When ThHf2O6 in C2/m is calculated with PBE0, the energy of formation is -3.74 eV per atom.
When SmYbHf2Si8C3N11 in P1 is calculated with r2SCAN meta-GGA, the energy of formation is -1.26 eV per atom.
We ran r2SCAN+rVV10 on Ga3Hf4N4Cl4 in P-1 and found that its net moment is 0.00 μB per atom.
We ran r2SCAN meta-GGA on cesium fluoride in P63/mmc and found that its bulk modulus is 26 GPa. In the lab, CsF (NaCl structure, Fm-3m) shows a bulk modulus of 23.89 GPa (298 K, from single-crystal elastic constants).
We ran Meep, on r2SCAN with the gap of HSE06 on lead scandium niobate in Pa-3 and found that its wire grid's extinction ratio at 193 nm is 32.3 dB and its wire grid's transmittance at 193 nm is 26 %.
We ran r2SCAN+rVV10 on Be3Te5 in P42/nnm and found that its net moment is 0.00 μB per atom.
We ran HSE06 hybrid DFT on NaLa2Ga3GeAs4O2 in P3m1 and found that its energy of formation is -1.32 eV per atom.
We ran r2SCAN+DMFT at 600 K with a fixed double counting on LiTaCo2 in Fm-3m (double counting: fixed, bands: r2scan, kelvin: 600) and found that its resistivity's change with a tenth of the assumed scattering rate is 88 %.
We ran r2SCAN with the gap of HSE06, with independent particles on Cu2AlTe2I in I-4m2 and found that its film's extinction coefficient k at 248 nm is 1.77 and its film's refractive index n at 248 nm is 2.96.
When NaAgIn2Se4 in P2/c is calculated with AMSET without the carriers' screening of phonons (r2SCAN's bands fitted to HSE06's, with spin-orbit coupling), the mobility of holes at 600 K by AMSET is 10 cm²/(V s), the peak power factor with holes at 600 K by AMSET is 16.5 μW/(cm K²), the Seebeck coefficient with 10¹⁹ holes per cm³ at 600 K by AMSET is 475 μV/K, the peak figure of merit with holes at 600 K for an assumed lattice is 0.71, the mobility of holes at 600 K by AMSET along the second-best axis is 14 cm²/(V s) and the rate at which polar phonons scatter holes in the pure crystal at 600 K is 254.0 per ps.
We ran Boltzmann equation in PET-MAD, on a structure that the potential relaxed and DFT didn't on CaV2O6 in C2/m (temperature: 300) and found that its mean lattice thermal conductivity at 300 K by the Boltzmann equation in a learned potential is 2.96 W/(m K), its lattice thermal conductivity in its best direction at 300 K by the Boltzmann equation in a learned potential is 4.68 W/(m K), its lattice thermal conductivity in its worst direction at 300 K by the Boltzmann equation in a learned potential is 1.55 W/(m K), its ratio of the best direction's lattice thermal conductivity to the worst's at 300 K by the Boltzmann equation in a learned potential is 3.03, its mean lattice thermal conductivity with one isotope of each element at 300 K by the Boltzmann equation in a learned potential is 2.97 W/(m K) and its mean width of the phonons, as a share of their frequency, at 300 K by the Boltzmann equation in a learned potential is 5.74 %.
When In5S7 in C2/m is calculated with r2SCAN with the coupling to phonons, the Sommerfeld coefficient γ in r2SCAN, with any correction for spin-orbit coupling is 3.49 mJ/(mol K²).
We ran r2SCAN+U, with HSE06's ε∞ on γ-copper pyrovanadate and found that its highest vibration at Γ, with the longitudinal shift is 1009 cm⁻¹ and its largest principal refractive index is 2.18.
When As2Te2Se in R-3m (temperature: 900, bands: hse06, carriers: electrons, doping: 19) is calculated with AMSET without the carriers' screening of phonons (r2SCAN's bands fitted to HSE06's, with spin-orbit coupling), the rate at which polar phonons scatter electrons in the pure crystal at 900 K is 85.8 per ps and the Seebeck coefficient with 10¹⁹ electrons per cm³ at 900 K by AMSET is -338 μV/K.
When epsilon-ferric oxide is calculated with r2SCAN+U with independent particles and r2SCAN+U's gap, at 589 nm, the birefringence at 589 nm, if that lies below the direct gap is 0.054 and the refractive index at 589 nm, if that lies below the direct gap is 2.72.
When Mg2SiSe4 in I-4 (bands: hse06, direction: fastest, kelvin: 300, field: 100, length: 50) is calculated with ensemble Monte Carlo (on r2SCAN's valleys corrected by HSE06), the mean velocity of electrons over their first 50 nm at 100 kV/cm is 1.27 10⁷ cm/s and the electron mobility along the field by Monte Carlo is 350 cm²/(V s).
When NaSn2As2 in R-3m (wavelength: 633, thickness: 10) is calculated with r2SCAN+rVV10, the redness a* is -2, the yellowness b* is 0.0, the chroma C* is 2, the share of sunlight that a flat surface absorbs is 59 %, the transmittance of daylight through a film 10 nm thick is 30 % and the width of the hyperbolic range of photon energy is 0.06 eV.
We ran r2SCAN, Reuss's bound at 300 K on Tm2BeB3C2 in Pmc21 and found that its Reuss bulk modulus at 300 K by r2SCAN is 162.9 GPa.
We ran r2SCAN meta-GGA on mercuric bromide in I4/mmm and found that its energy of formation is -0.45 eV per atom. In experiments on HgBr2 (Cmc21), the formation enthalpy is -170.7 kJ/mol (298 K).
When SrNi3Sb2As in P42/mmc is calculated with r2SCAN meta-GGA, the net moment is 0.00 μB per atom.
When Mg5Ni8O13 in P3 is calculated with r2SCAN+U, the volume is 9.2 Å³ per atom.
We ran r2SCAN meta-GGA on the (110) surface of Sr4TiTa3O12 in Im-3m and found that its surface energy is 1.42 J/m².
When TcTeSe in F-43m is calculated with r2SCAN+rVV10, the shear modulus is 43 GPa and the Young's modulus is 108 GPa.
We ran r2SCAN meta-GGA on anatase-type ZrO2 in I41/amd and found that its density is 4.75 g/cm³ and its cohesive energy is 7.48 eV/atom. Measurements on ZrO2 (monoclinic, P21/c) find a density of 5.7 g/cm³. Measurements on ZrO2 (phase not stated) find a cohesive energy of 7.573 eV per atom (heats of formation).
When Ti5ON4 in P63/mmc is calculated with r2SCAN with the coupling to phonons, the Sommerfeld coefficient γ in r2SCAN, with any correction for spin-orbit coupling is 17.93 mJ/(mol K²).
We ran r2SCAN meta-GGA on Zr6N5 in C2/m and found that its shear modulus is 123 GPa and its Young's modulus is 313 GPa.
We ran G₀W₀@r2SCAN on Zr4O7F in P-43m and found that its narrowing of the bands at the Fermi level by G0W0 from r2SCAN is 4 %, its occupied bandwidth by G0W0 from r2SCAN is 0.37 eV and its quasiparticle weight Z at the Fermi level by G0W0 from r2SCAN is 0.50.
We ran Boltzmann equation in r2SCAN+U on α-Cs2MoO4 in Pnma (temperature: 300) and found that its mean width of the phonons, as a share of their frequency, in r2SCAN+U at 300 K is 69.1 %.
We ran r2SCAN+rVV10 on Ge3Te2Se in Cmc21 and found that its density is 5.47 g/cm³, its cohesive energy is 3.36 eV/atom and its states at Fermi level is 0.08 per eV per atom.
When W2CuAl4Si in P-4m2 is calculated with r2SCAN meta-GGA, the density is 8.35 g/cm³, the cohesive energy is 4.96 eV/atom and the states at Fermi level is 0.364 per eV per atom.
When the (010) surface plane of CoNiSi in C2/m is calculated with r2SCAN meta-GGA (remark: perhaps lowered by a distortion), the surface energy is 2.07 J/m².
When MgZr(BO3)2 in R-3 (temperature: 300) is calculated with r2SCAN meta-GGA, the lattice thermal conductivity along c at 300 K by the Boltzmann equation in r2SCAN is 7.72 W/(m K) and the ratio of the lattice thermal conductivity to the linear expansion at 300 K in r2SCAN is 1.41 MW/m.